Computed values

Within r²SCAN, Y5Ni2Bi in I4/mcm is found to have an interband ε2 (3 eV) of 11 and an interband ε2 (5 eV) of 7.1. Within r2SCAN+rVV10, tetragonal AmAtF in P4/nmm is found to have a mean Bader basin volume (Am) of 22.6 Å³, a mean Bader basin volume (At) of 46.8 Å³ and a mean Bader basin volume (F) of 12.9 Å³. monoclinic Na2Ag2US4 in C2/m was studied in r²SCAN, where its energy above hull equals 42 meV/atom, its cohesive energy equals 3.94 eV/atom, its density equals 5.17 g/cm³ and its formation energy with spin-orbit coupling equals -1.144 eV/atom. triclinic C14H18N2O in P-1 was studied in r2SCAN+rVV10 shifted to the HSE06 gap, where its refractive index at long wavelengths equals 1.78, its electronic permittivity equals 3.17, its refractive index at 589 nm equals 1.85, its birefringence at long wavelengths equals 0.477, its birefringence at 589 nm equals 0.597 and its Abbe number equals 14. rhombohedral BaThAs2 in R-3m was studied in r2SCAN+rVV10, where its formation energy equals -1.59 eV per atom. Within r²SCAN, orthorhombic Sc3IrAg2 in Cmmm is found to have a width of hyperbolic range of 0.00 eV and a mean interband ε2 from 800 to 2500 nm of 26. tetragonal Er5Pt2Bi in I4/mcm was studied in r²SCAN, where its absorption of a small sphere in water (400 to 700 nm) equals 20 μm²/μm³ and its absorption of a small sphere in water (700 to 1350 nm) equals 6.1 μm²/μm³. Within r²SCAN, trigonal Ti8Ge2C3N3 in P-3m1 is found to have an electrons per atom (filled shells, C 2p) of 3.3, a band centre from the Fermi level (filled shells, C 2p) of -3.52 eV, an electrons per atom (filled shells, N 2p) of 4.2 and a band centre from the Fermi level (filled shells, N 2p) of -5.62 eV. Within r2SCAN+U, monoclinic AuCr3O8 in C2/m is found to have a distance to the next valence band of its spin of 0.18 eV. cubic Ni4CuIn in F-43m was studied in r²SCAN, where its elastic constant (C11) equals 235 GPa, its elastic constant (C12) equals 136 GPa and its elastic constant (C44) equals 65.6 GPa. Within r²SCAN, tetragonal MnPt12Zn3 in P4/mmm is found to have a log moment slope with log volume of 0.54 and a hydrostatic bulk modulus of 233 GPa. Ca2Ni4GeSi in P-3m1 was studied in r²SCAN, where its quadrupole coupling size (Ge) equals 69.2 MHz, its highest NQR line (Ge) equals 11.5 MHz, its field gradient Vzz (Si) equals 5.62 ×10²¹ V/m² and its field gradient's asymmetry (Si) equals 0.00. orthorhombic Co7Ge in Pmm2 was studied in r²SCAN, where its log moment slope with log volume equals 0.68 and its hydrostatic bulk modulus equals 204 GPa. monoclinic Zn(IO3)2 in P2_1 was studied in r2SCAN shifted to the HSE06 gap, where its refractive index at 589 nm (along b) equals 1.91, its refractive index at 589 nm (at 18° from a) equals 2.11 and its refractive index at 589 nm (at 18° from c) equals 2.12. orthorhombic La11Pd4Ga9 in Cmmm was studied in r²SCAN, where its states at the Fermi level per eV per atom of its element (La 5d) equals 0.63, its states at the Fermi level per eV per atom of its element (La 4f) equals 0.096, its states at the Fermi level per eV per atom of its element (Pd 4d) equals 0.11, its states at the Fermi level per eV per atom of its element (Ga 4s) equals 0.027 and its states at the Fermi level per eV per atom of its element (Ga 4p) equals 0.39. Within r2SCAN+U+rVV10 shifted to the HSE06 gap, triclinic Mo2NCl7 in P-1 is found to have a refractive index at long wavelengths of 2.22, an electronic permittivity of 4.91, a refractive index at 589 nm of 2.34, a birefringence at long wavelengths of 0.078, a birefringence at 589 nm of 0.202 and an onset of direct absorption at 1 per μm of 1.61 eV. W3MoFe8 in P3m1 was studied in r²SCAN, where its magnetisation equals 1.57 T and its spin polarisation at Fermi level equals -7 %. Within r²SCAN, PbCd(SeO3)2 in R-3 is found to have a nearest neighbours (Se–O) of 1.71 Å, a nearest neighbours (Cd–O) of 2.34 Å and a nearest neighbours (Pb–O) of 2.65 Å. Within r²SCAN, olivine-type NaGdGeO4 is found to have a formation energy of -2.63 eV per atom. monoclinic Mn2VO9 in P2_1 was studied in r2SCAN+U+rVV10, where its formation energy equals -1.18 eV per atom. orthorhombic Zn2InGa5 in Immm was studied in r²SCAN, where its states at the Fermi level equals 0.33 per eV per atom. Within r²SCAN, tetragonal Sr2Zn3In5 in P-4m2 is found to have a permittivity at 633 nm (ε1) of -7.7 and a permittivity at 633 nm (ε2) of 27. Within r2SCAN+U+rVV10, Sr2CaBi2Cu2O8 in Ccc2 is found to have a sizes of spin moments (with spin-orbit coupling, Cu) of 0.56 μB. As measured, Al1.9Cr0.1O3 (alloy, α-corundum structure, R-3c) has a longitudinal speed of sound of 10.77 km/s (polycrystal) and a transverse speed of sound of 6.3 km/s (polycrystal). Within r2SCAN+U, triclinic Al19CrO30 in P1 is found to have a bulk over shear modulus of 1.57, a longitudinal sound speed of 10.8 km/s, a transverse sound speed of 6.32 km/s, a mean sound speed of 7.01 km/s, a Debye temperature of 1020 K and a minimum lattice thermal conductivity of 3.1 W/(m K). cubic Hf3Pd3Sb4 in I-43d was studied in r²SCAN, where its calculated least direct gap equals 1.06 eV and its calculated band gap with spin-orbit coupling equals 0.79 eV. cubic Zn4InSn in F-43m was studied in r²SCAN, where its mean Bader basin volume (Zn) equals 16.0 Å³, its mean Bader basin volume (In) equals 22.1 Å³ and its mean Bader basin volume (Sn) equals 24.4 Å³. tetragonal Tl4TeCl2 in I-42d was studied in HSE06, where its calculated band gap equals 1.49 eV. LaTc3O12 in R3c was studied in r²SCAN, where its quadrupole coupling size (Tc) equals 23.7 MHz and its highest NQR line (Tc) equals 3.89 MHz. Within r²SCAN, orthorhombic SrIrAl4 in Cmcm is found to have a plasma frequency of 4.42 eV, a rms Fermi velocity of 6.16 ×10⁵ m/s, a resistivity times mean free path of 16.5 ×10⁻¹⁶ Ω m², a lowest plasma frequency of 3.35 eV, a highest plasma frequency of 5.64 eV and a resistivity times mean free path along best axis of 10.0 ×10⁻¹⁶ Ω m². TlFe(SO4)2 in R-3 was studied in r2SCAN+U, where its distance to the next valence band of its spin equals 0.01 eV. Within r²SCAN, LaMg2CrH8 in P-3m1 is found to have an electron mass (in the ab plane) of 1.8 m_e and an electron mass (along c) of 0.98 m_e. tetragonal Mg30CrTiO32 in P4/mmm was studied in r2SCAN+U, where its volume equals 9.4 Å³ per atom.